When BaLaTe2 [R-3m] (+2% biaxial strain in the (0001) plane) is calculated with vdW-DF-cx, the mean atomic volume is 37.4 Å³ per atom.
When Fe3RuGa12 [Amm2] is calculated with PET-OMat-S+D3(BJ) (machine-learned potential), the formation energy is -0.27 eV atom⁻¹.